Calculated properties

Formula, Symmetry, Functional, E_form [eV atom⁻¹]
Mg4AuCu2Al, C2/m, GGA-PBEsol, -0.2
SiH4, I-43m, r2SCAN+D3(BJ), 0.0